rhombohedral Ga2PdPtLi4 (R3m, No. 160), Si replacing Ga (Si_Ga) (next to 4 Li, 1 Pd and 3 Pt), 1 out of 8
functional: DFT-PBE
density of states within about 0.4 eV of the Fermi level: 0.322 states/eV per atom